Calculated properties

ordered In$_{0.25}$Ga$_{0.25}$Al$_{0.5}$N in P3m1, No. 156 | rSCAN | effective mass of electrons: 0.23 m_0
Al$_3$P$_2$As in P3m1, No. 156 | DFT-PBEsol | effective mass of electrons: 0.32 m_0